DFT results

crystal; functional; result
B migration along Si²⁺–O–Si³⁺ at the Si(001)/SiO2 interface under -1.2% strain (model B, across site 19, Si–O–Si angle 148°); PET-MAD (a learned potential); reaction energy of the hop 0.530 eV
insertion of GaBr into the H3C–SiH3 bond; CCSD(T) at the basis limit; "activation barrier for insertion 215.45 kJ/mol; energy change of the reaction 0.19 kJ/mol"
Sn substituting for Si in plane 2 (site 1, 4 Si neighbors) at the a-Mo0.33Si0.67/Si interface, sample 2; r2SCAN (VASP, unrelaxed, k points: 2, spin orbit: False); "bulk-to-site segregation energy -0.07 eV; ΔSBH for electrons -0.022 eV"
Rh Σ19(331) grain boundary co-doped with S in interstitial position 1 and N on the roomy Rh site; HSE06 (our DFT code, on a learned potential's structure, coarse mesh); E_seg per defect -0.85 eV
O on Pt(111) under +0.5% strain; the mean of r2SCAN and BEEF-vdW; "O adatom adsorption energy (1/4 ML) -1.11 eV; incremental adsorption energy of O from 1/4 to 1/2 ML coverage -0.6 eV; differential O adsorption energy from 1/2 to 1 ML 0.51 eV; adsorption-induced work-function shift ΔΦ at θ = 1/4 ML 0.13 eV; ν(O–surface) at 1/4 ML coverage 457 cm^-1; energy change ΔE for reversing the order of the top two layers beneath an oxygen adlayer 0.00 eV atom⁻¹"
Mo Σ5(310) GB + S_i (site 1) + S_i (site 3); r2SCAN (our DFT code, on a learned potential's structure, coarse mesh); E_seg per defect -2.41 eV
(10-11) grain boundary in ruthenium doped substitutionally with carbon at the site of large local atomic volume; r2SCAN (CP2K, on a learned potential's structure, mesh ang: 28, transmission mesh ang: 130); specific resistance 0.85 fΩ m²
Pb migration along Si⁰–Ge–O (Ge replacing Si³⁺) at the Si(001)/SiO2 interface under +2.5% strain (model A, entry 2, Si–Si bond length 2.33 Å, Si–O–Si bond angle 124°); HSE06 (CP2K, on a learned potential's structure, mesh: 2); reaction energy of the hop -1.67 eV
reaction of HF with the H2Si unit of an H-terminated Si2O2 ring; MP2 (PySCF); ΔE‡ 0.377 eV
C dopant occupying Si site 1 in layer 2 of an amorphous Ti0.50(Si,Ge)0.50 contact to Si0.5Ge0.5 (2 Ge and 2 Si nearest neighbors, sample 17); HSE06 with spin–orbit coupling; "bulk-to-site segregation energy -0.36 eV; ΔSBH for electrons 0.026 eV"
Si/amorphous Co0.50Si0.50 interface (sample 1) with B in place of Si at site 1 of layer 1 (neighboring atoms: 3 Co and 2 Si); HSE06 with spin–orbit coupling; "bulk-to-site segregation energy -0.28 eV; ΔSBH for electrons -0.05 eV"
insertion of GeH(OH) into the H3C–SiH3 bond; CCSD(T) at the basis limit; "activation barrier for insertion 124.08 kJ/mol; energy change of the reaction -89.76 kJ/mol; singlet–triplet splitting of the attacking species 193.75 kJ/mol"
Σ3 (110) twist boundary in copper with interstitial carbon at position 1; DFT-r2SCAN; "E_seg per defect -0.6 eV; grain boundary energy 0.47 J m-2; excess volume 0.361 Å; specific resistance 0.507 fΩ m²"
a Σ13(510) grain boundary in Cu with C in hole 1 and O for its roomy atom and its tight atom taken out; r2SCAN (our DFT code, on a learned potential's structure, coarse mesh, cutoff ev: 700); E_seg per defect -0.86 eV
O2 on a Ru(0001)-supported Pd monolayer precovered with 1/4 ML of oxygen; HSE06 (our DFT code); "activation barrier for dissociation of O2 1.53 eV; reaction energy for dissociative O2 adsorption 0.48 eV; work function before O2 adsorption 6.17 eV"
chemisorbed oxygen on Ru(0001) dosed at 200 K with 1.5 L of O2; kinetic Monte Carlo on the mean of r2SCAN and BEEF-vdW; oxygen coverage θ_O 0.37 ML
F atom diffusing along Si⁰–Si²⁺–O at the interface of SiO2 with (001)-oriented Si (model A, entry no. 22, Si–Si length 2.38 Å, Si–O–Si angle 139°); DFT-HSE06; form. energy w.r.t. the atom in c-Si -1.06 eV
oxygen on a monolayer of Al on Nb(110) at -3% strain; r2SCAN (VASP, four layers); "O adatom adsorption energy (1/4 ML) -4.28 eV; ν(O–surface) at 1/4 ML coverage 392 cm^-1"
Ir Σ11(332) GB with Cl substituted at both its most open and its most compressed site; r2SCAN (our DFT code, on a learned potential's structure, grain ang: 15, mesh ang: 24, relaxed ang: 11); E_seg per defect -2.76 eV
Si hopping along Si⁰-Si³⁺-O at a rough Si(001)/SiO2 interface (entry 25: Si-Si 2.37 Å, Si-O-Si 141°); HSE06 (CP2K, on relaxed structures, arrangements: 3); form. energy w.r.t. the atom in c-Si 3.47 eV
single oxygen jump along O–Si⁴⁺–O at site 60 (127° and 130° Si–O–Si bridges) of amorphous SiO2 sample D; HSE06 (VASP, on relaxed structures, cutoff ev: 650, fock grid: Accurate); migration energy barrier 2.34 eV
Si/amorphous Ti0.50Si0.50 interface (sample 4) with C in place of Si at site 1 of layer 1 (neighboring atoms: 1 Ti and 4 Si); HSE06 with spin–orbit coupling; "bulk-to-site segregation energy -0.56 eV; ΔSBH for electrons 0.138 eV"
chemisorbed O on 1 ML Ir/Pd(111) strained by +0.5%; the mean of r2SCAN and BEEF-vdW; "O adatom adsorption energy (1/4 ML) -2.25 eV; incremental adsorption energy of O from 1/4 to 1/2 ML coverage -1.71 eV; differential O adsorption energy from 1/2 to 1 ML -0.85 eV; adsorption-induced work-function shift ΔΦ at θ = 1/4 ML 0.11 eV; ν(O–surface) at 1/4 ML coverage 431 cm^-1; energy change ΔE for reversing the order of the top two layers beneath an oxygen adlayer 0.13 eV atom⁻¹"
S diffusion along Si⁴⁺–O–Si⁴⁺ in a-SiO2 (model A, crossing 28, ∠Si–O–Si = 140°); HSE06 (CP2K, on relaxed structures, arrangements: 3, test path: True); migration energy barrier 0.78 eV
the insertion of AlCl into H3Si-GeH3; CCSD(T) at the basis limit; "activation barrier for insertion 112.51 kJ/mol; energy change of the reaction -75.93 kJ/mol; singlet–triplet splitting of the attacking species 290.86 kJ/mol"
a Σ13(320) grain boundary in W with its roomy atom taken out and its tight atom taken out; DFT-r2SCAN; "E_seg per defect -3.28 eV; grain boundary energy 2.757 J m-2; excess volume 0.277 Å"
As-doped a-Ni0.50(Si,Ge)0.50/Si0.5Ge0.5 interface (sample 4, dopant on Si site 4 in layer 2, coordination 1 Ni + 2 Ge + 2 Si); r2SCAN (our DFT code, on VASP's structure); "bulk-to-site segregation energy -0.99 eV; ΔSBH for electrons -0.173 eV"
Si/amorphous Ti0.50Si0.50 interface (sample 16) with B in place of Si at site 2 of layer 2 (neighboring atoms: 1 Ti and 3 Si); HSE06 (our DFT code, unrelaxed, k points: 2); "bulk-to-site segregation energy -0.59 eV; ΔSBH for electrons 0.227 eV"
Σ11(113) GB in copper with a monovacancy at the compressed site in a 2-fold simulation cell; DFT-r2SCAN; "E_seg per defect -0.0341 eV; grain boundary energy 1.219 J m-2; excess volume 0.579 Å; specific resistance 0.216 fΩ m²"
O adlayer formed by exposing a monolayer of Ru on Re(0001) to 30 langmuir of O2 at 200 K; kinetic Monte Carlo on BEEF-vdW (VASP); oxygen coverage θ_O 0.73 ML
O* on the Rh monolayer of Rh/Os/Pd(111); the mean of r2SCAN and BEEF-vdW; "O adatom adsorption energy (1/4 ML) -1.93 eV; incremental adsorption energy of O from 1/4 to 1/2 ML coverage -1.39 eV; energy change ΔE for reversing the order of the top two layers beneath an oxygen adlayer -0.11 eV atom⁻¹"
Se dopant occupying Si site 1 in layer 3 of an amorphous Ti0.33(Si,Ge)0.67 contact to Si0.5Ge0.5 (3 Ge and 1 Si nearest neighbors, sample 4); r2SCAN (our DFT code, on VASP's structure, k points: 4); "bulk-to-site segregation energy -1.18 eV; ΔSBH for electrons -0.544 eV"